marcasite-type ruthenium dinitride by GGA-PBEsol → atomic volume 9 Å³/atom